Calculated properties

Crystal & Symmetry & System & Method & Remark & Result \\
\hline
dehydrated a-SiO$_{2}$ surface carrying free OH groups (1.4 per nm²) alongside strained, exposed Si atoms & - & surface O atom (bonded to Si, and to Si of the adsorbate; 0.8 Å below the adsorbate-free surface's top heavy atom) beside reacted Si2Cl6 (split into Cl5Si2 (on O) and Cl (on Si)), coverage 0.69 × 10¹⁴ cm⁻² & r2SCAN on r2SCAN+rVV10 geometries & one small patch, and a learned potential made the glass; the surface is metastable, as it has a lower form; other products may be lower & Bader charge of O (ground state) -1.61 e; Bader charge of O (with the core hole, counting its charge) -0.92 e \\
scission of surface-bound CNC(CH2)NC into surface-bound CH2CNC and CN on Co(0001) & - & - & RPBE//rev-vdW-DF2 & not checked against measurements & reaction energy (each species adsorbed separately) 0.86 eV \\
In-Ga-Zn oxide (amorphous, 1:3:2 metal atomic ratio) & - & O atom (bonded to 3 Ga and 1 Zn; 3.50 Å from the defect) at interstitial H (charge -1; as H on metal; nearest metals In at 1.8 Å, Ga at 2.7 Å, Ga at 2.7 Å, Zn at 2.8 Å and Zn at 2.9 Å) & LAK on r2SCAN geometries & such values missed their lab check; a learned potential made the glass; usually not the lowest form at this charge & quadrupole coupling C_Q of ¹⁷O -2.36 MHz \\
a-InGaZnO$_{4}$ obtained at a quenching rate of 3 K ps⁻¹ & - & Zn atom (bonded to 4 O; 2.16 Å from the defect) at an O vacancy holding two H (charge 0; as two H on metals; the missing O was bonded to 2 In and 1 Zn; nearest metals In at 2.0 Å, In at 2.1 Å, Zn at 2.2 Å, Ga at 2.9 Å and Zn at 3.3 Å) & r2SCAN meta-GGA & not checked against measurements; a learned potential made the glass; with the core hole its sign may differ & initial-state Zn 1s binding-energy shift (relative to its element's mean in the defect-free film) 0.63 eV; initial-state Zn 1s binding-energy shift (relative to the same atom without the defect) 0.72 eV \\
the reaction SiH2F* → SiHF* + H* on Ni-terminated δ-Ni2Si(100) (axes b < a < c) & - & - & rev-vdW-DF2 & - & Si-H distance in the transition state (breaking bond) 2.27 Å; magnitude of the transition state's imaginary frequency (rigid slab) 533 cm-1; net Bader charge on the adsorbate in the transition state 0.16 e; zero-point correction to the forward barrier -0.07 eV \\
B-Ta$_{2}$O$_{5}$ & - & Ge-on-Ta substitution ($\mathrm{Ge_{Ta}}$) & r2SCAN meta-GGA & - & distance from the Ge atom to its nearest neighbour, O (charge -3) 1.92 Å; displacement of the Ge atom from the lattice site (charge -3) 0.14 Å \\
amorphous ZrO2 & - & reaction Zr-O + H2O → Zr-OH + H-O of one molecule with one Zr-O bond, mean over 3 typical bonds & r2SCAN+rVV10 & this method missed its lab check on reaction energies; a learned potential made the glass; the search is unsure in glasses with a metal; at some sites the attacked bond doesn't fully break & reaction energy (from the free gas and the empty glass, negative if favourable) 0.13 eV \\
Re$_{2}$Al & I4/mmm & exactly stoichiometric & PBEsol + transition-state theory with r2SCAN vibrations & the same calculation in r2SCAN missed its lab check on diffusion in compounds; a lower path may exist & Arrhenius activation energy at 300 °C of the net-transport (not tracer) diffusivity of whole formula units (in the basal plane) 5.54 eV; log10 of the net-transport (not tracer) diffusivity of whole formula units in cm²/s at 100 °C (in the basal plane) -73.7; log10 of the net-transport (not tracer) diffusivity of whole formula units in cm²/s at 300 °C (in the basal plane) -47.7; log10 of the net-transport (not tracer) diffusivity of whole formula units in cm²/s at 400 °C (in the basal plane) -40.4 \\
c-C(CHCH$_{3}$)CHCHCHCH/Rh(211) & - & - & detailed balance with unit sticking on r2SCAN+rVV10//rev-vdW-DF2 & the same calculation in rev-vdW-DF2 missed its lab check on binding energies; the slab's lower magnetic state isn't used & log10 of the desorption rate constant in s⁻¹ (200 °C) -25.3; log10 of the desorption rate constant in s⁻¹ (300 °C) -17.6; log10 of the desorption rate constant in s⁻¹ (400 °C) -12.2 \\
substitutional W at a site 2.1 Å below the Ru(0001) surface & - & - & rev-vdW-DF2 & - & height of W above the clean surface's top atoms -2.01 Å; displacement of W from the lattice site 0.04 Å; distance from W to the nearest Ru 2.58 Å; Bader charge of W 0.89 e; largest displacement of a host atom 0.04 Å \\
Cu(111) (clean surface) & - & bis(ethylcyclopentadienyl)ruthenium adsorbed on a full inhibitor layer of benzenethiol (bound by PhSH → C6H5S* + ½ H2; 5.4 per nm²), less one molecule per cell,, lateral cell area: 1.48 nm² & rev-vdW-DF2//r2SCAN+rVV10 & not checked against measurements & molecular adsorption energy (negative if bound) -0.52 eV \\
clean (0001) face of Al$_{2}$O$_{3}$ in the alpha phase & - & surface Al atom (bonded to 3 O, and to Cl of the adsorbate; 0.4 Å above the adsorbate-free surface's top heavy atom; one of 2 alike) beside the adsorbed product of the step HfCl3* → HfCl2* + Cl* (earlier: HfCl4 dissociates at its bond to Cl), coverage 0.73 × 10¹⁴ cm⁻² & r2SCAN ΔSCF on r2SCAN+rVV10 geometries & its lab check passed, but had no case like this; the product may have lower forms & core-level Al 2p3/2 binding-energy shift (relative to the substrate's own line) 0.43 eV; initial-state part of the Al 2p3/2 shift (relative to the substrate's own line) 0.17 eV; final-state (screening) part of the Al 2p3/2 shift (relative to the substrate's own line) 0.26 eV \\
Si$_{3}$N$_{4}$ (amorphous, 4.3 NH$_{2}$ + 4.3 NH per nm²) & - & surface N atom (bonded to 2 H and Si, and to Hf of the adsorbate; level with the adsorbate-free surface's top heavy atom) beside intact adsorbed HfI4, coverage 0.86 × 10¹⁴ cm⁻² & r2SCAN ΔSCF on r2SCAN+rVV10 geometries & its lab check passed, but had no case like this; one small patch, and a learned potential made the glass; the surface is metastable, as it has a lower form; at best metastable, as a reacted form is lower & core-level N 1s binding energy (from the vacuum level of the adsorbate-free surface, calibrated to one measured line) 403.25 eV; core-level N 1s binding-energy shift (relative to the substrate's own line) 2.23 eV; initial-state part of the N 1s shift (relative to the substrate's own line) 1.78 eV; final-state (screening) part of the N 1s shift (relative to the substrate's own line) 0.45 eV \\
Al$_{3}$Ni & Pnma & - & RPBE & not checked against measurements & Schottky defect formation energy per formula unit (defects far apart) 5.04 eV; antisite pair formation energy (defects far apart) 2.43 eV; Al Frenkel pair formation energy (defects far apart) 3.57 eV; Ni Frenkel pair formation energy (defects far apart) 2.06 eV \\
tungstenite (WS$_{2}$) & P6$_{3}$/mmc & Pd-on-W substitution ($\mathrm{Pd_{W}}$) & HSE06 hybrid DFT & a charge may not be stable & lowest stable charge -2 e \\
Mo(110) (clean surface) & - & CF3C2H4SH adsorbed, surface cell area 1.12 nm², p = 10 Pa & transition-state theory on rev-vdW-DF2//r2SCAN+rVV10 & this method missed its lab check on desorption & log10 of the equilibrium fractional coverage by the intact molecule, ignoring reactions (250 °C) 0.0 \\